Computed values

[RPA (VASP, layers: 4)] oxygen on Fe(110) at -1.3% strain: O adsorption energy at 1/4 ML = -3.13 eV
[the mean of r2SCAN and BEEF-vdW] O* on -2%-strained Cu_ML/Ni/Cu(111): O adsorption energy at 1/4 ML = -1.55 eV, change in work function at 1/4 ML = 1.2 eV, energy of swapping the top two layers under oxygen = -0.33 eV/atom